[RPBE] a single Al adatom at a B step (with a triangular microfacet) of Cu(111) (remark: the adatom is metastable, as it's lower once it enters or rearranges the surface): energy at the lower step edge relative to the terrace = -0.743 eV
[RPBE] single Cu adatom at an A step (with a square microfacet) of Ru(0001): energy at the lower step edge relative to the terrace = -0.695 eV